Calculated properties

Crystal	System	Functional	Remark	Result
hydroxylated α-Al2O3(0001), with 15.3 bridging OH per nm²	surface O atom (bonded to H and 2 Al, and to Al of the adsorbate; donating 2 H bonds to O; 0.1 Å below the adsorbate-free surface's top heavy atom; one of 2 alike) beside the adsorbed product of the step O-AlH2(NEtMe2)* + H2O → O-AlH(OH)(NEtMe2)* + H2 (earlier: AlH3(NEtMe2) binds at O-H and loses H as H2), coverage 0.73 per nm²	HSE06 ΔSCF on r²SCAN+rVV10 geometries	its lab check passed, but had no case like this; the product may have lower forms	core-level O 1s binding energy (from the vacuum level of the adsorbate-free surface, calibrated to one measured line) 535.79 eV; core-level O 1s binding-energy shift (relative to the substrate's own line) 1.63 eV
aminated monoclinic HfO2(001) slab with 3.8 NH2 and 3.8 OH per nm², both in bridge sites	O atom (in CO2; bonded to C, and to 2 Hf of the surface) of reacted CO2 (turned into CH2NO2 (with NH2 from the slab, on Hf)), adsorption density 0.95 nm⁻²	PBEsol ΔSCF on r²SCAN+rVV10 geometries	its lab check passed, but had no case like this; the surface is metastable, as it has a lower form; other products may be lower	core-level O 1s binding energy (from the vacuum level of the adsorbate-free surface, calibrated to one measured line) 536.86 eV; core-level O 1s binding-energy shift (relative to the substrate's own line) 2.05 eV
hydroxyl-covered monoclinic ZrO2(-111) with a bridging OH density of 4.5 × 10¹⁴ cm⁻²	surface O atom (bonded to 2 Zr; accepting an H bond from N; 0.4 Å below the adsorbate-free surface's top heavy atom) beside reacted Ta(NMe2)5 (turned into C10H31N5Ta (with H from the slab, on O)), adsorption density 0.75 nm⁻²	HSE06 ΔSCF on r²SCAN+rVV10 geometries	its lab check passed, but had no case like this; other products may be lower	core-level O 1s binding energy (from the vacuum level of the adsorbate-free surface, calibrated to one measured line) 533.56 eV; core-level O 1s binding-energy shift (relative to the substrate's own line) -1.08 eV
monoclinic HfO2(001) sandwiched between Ti3AlC(001) electrodes	O atom (bonded to 3 Hf at 2.01 to 2.12 Å; 2.6 Å from the defect's centre; 3.5 Å into the monoclinic HfO2(001) from the electrode's outer plane) at interstitial O (1.9 Å into the monoclinic HfO2(001) from the electrode's outer plane) in a stack	r²SCAN ΔSCF	atoms' shifts narrowly missed their lab check; one small model of the interface; the stack's own moments are left out; the oxide's binding energies are probably too high	core-level O 1s binding energy (from the Fermi level, calibrated to one measured line) 531.27 eV
wurtzite (B4) ZnO with a bare (10-10) surface	surface O atom (bonded to 3 Zn, and to Hf of the adsorbate; 0.2 Å below the adsorbate-free surface's top heavy atom; one of 2 alike) beside intact adsorbed HfCl4, adsorption density 0.75 nm⁻²	PBEsol ΔSCF on r²SCAN+rVV10 geometries	its lab check passed, but had no case like this	core-level O 1s binding energy (from the vacuum level of the adsorbate-free surface, calibrated to one measured line) 535.94 eV; core-level O 1s binding-energy shift (relative to the substrate's own line) 0.32 eV
(101) surface of α-cristobalite SiO2 with a single-silanol density of 4.9 nm⁻²	O atom (in C6H18N3O3Zr; bonded to O and C; accepting an H bond from O) of the adsorbed product of the step O-Zr(NMe2)3* + O3 → O-Zr(NMe2)2(NMeCH2-OOOH)* (earlier: Zr(NMe2)4 binds at O-H and loses NMe2 as HNMe2), adsorption density 0.61 nm⁻²	r²SCAN ΔSCF on r²SCAN+rVV10 geometries	its lab check passed, but had no case like this; the product may have lower forms; less sure, as electrons probably drifted into a level that the hole pulls down	core-level O 1s binding energy (from the vacuum level of the adsorbate-free surface, calibrated to one measured line) 538.80 eV; core-level O 1s binding-energy shift (relative to the substrate's own line) 0.83 eV; final-state (screening) part of the O 1s shift (relative to the substrate's own line) -1.00 eV
hydroxyl-covered anatase TiO2(001) with a terminal OH density of 4.7 × 10¹⁴ cm⁻²	O atom (bonded to H and P; donating an H bond to O; O-P 1.53 Å) of intact adsorbed BuPO3H2, adsorption density 0.78 nm⁻²	r²SCAN ΔSCF on r²SCAN+rVV10 geometries	its lab check passed, but had no case like this; the real surface's full reconstruction is left out	core-level O 1s binding energy (from the vacuum level of the adsorbate-free surface, calibrated to one measured line) 537.91 eV; core-level O 1s binding-energy shift (relative to the substrate's own line) 2.26 eV; initial-state part of the O 1s shift (relative to the substrate's own line) 0.16 eV; final-state (screening) part of the O 1s shift (relative to the substrate's own line) 2.10 eV
hydroxylated β-Ga2O3(010) (5.8 terminal OH/nm², 5.8 bridging OH/nm²)	O atom (in CHO2; bonded to C; accepting an H bond from O) of reacted HCOOH (split into CHO2 (on Ga) and H (on O)), adsorption density 0.73 nm⁻²	HSE06 ΔSCF on r²SCAN+rVV10 geometries	its lab check passed, but had no case like this; other products may be lower	core-level O 1s binding energy (from the vacuum level of the adsorbate-free surface, calibrated to one measured line) 537.12 eV; core-level O 1s binding-energy shift (relative to the substrate's own line) 1.37 eV
W(110) surface with a 1/2 ML (2×1) oxygen overlayer in threefold sites	O atom (bonded to 3 W of the surface; one of 2 alike) of reacted RuO4 (split into O2Ru (on W) and 2 × O (on W)), adsorption density 0.88 nm⁻²	r²SCAN ΔSCF on r²SCAN+rVV10 geometries	its lab check passed, but had no case like this; other products may be lower	core-level O 1s binding energy (from the Fermi level, calibrated to one measured line) 530.18 eV
bare Ge(100) slab with p(2×2) dimer buckling	O atom (bonded to C) of intact adsorbed CO, adsorption density 0.78 nm⁻²	HSE06 ΔSCF on r²SCAN+rVV10 geometries	less sure, as electrons probably drifted into a level that the hole pulls down	core-level O 1s binding energy (from the vacuum level of the adsorbate-free surface, calibrated to one measured line) 538.43 eV
pristine Rh(111)	O atom (bonded to H and C, and to Rh of the surface) of intact adsorbed tBuOH, adsorption density 1.01 nm⁻²	RPBE ΔSCF on r²SCAN+rVV10 geometries	its lab check passed, but had no case like this	core-level O 1s binding energy (from the Fermi level, calibrated to one measured line) 532.57 eV
hydroxylated rutile SnO2(110), 4.7 OH_t and 4.7 OH_b per nm²	surface O atom (bonded to 2 Sn, and to Ga of the adsorbate; 0.7 Å below the adsorbate-free surface's top heavy atom) beside the adsorbed product of the step O-GaMe2* + H2O → O-GaMe(OH)* + CH4 (earlier: GaMe3 binds at O-H and loses Me as CH4), adsorption density 0.78 nm⁻²	PBEsol ΔSCF on r²SCAN+rVV10 geometries	its lab check passed, but had no case like this; the product may have lower forms	core-level O 1s binding energy (from the vacuum level of the adsorbate-free surface, calibrated to one measured line) 536.18 eV; core-level O 1s binding-energy shift (relative to the substrate's own line) 0.24 eV
OH-terminated AlN(0001) with H2O replacing OH on one in four of the top Al atoms	surface O atom (bonded to H and Al; accepting an H bond from O; level with the adsorbate-free surface's top heavy atom; one of 2 alike) beside reacted Hf(NMe2)4 (turned into C8H26HfN4 (with H2 from the slab, on O)), adsorption density 1.00 nm⁻²	PBEsol ΔSCF on r²SCAN+rVV10 geometries	its lab check passed, but had no case like this; the slab has an unscreened polarization field; the surface is metastable, as it has a lower form; the slab's own field lowers the top's lines by roughly 0.55 eV against the substrate's; other products may be lower	core-level O 1s binding energy (from the vacuum level of the adsorbate-free surface, calibrated to one measured line) 535.93 eV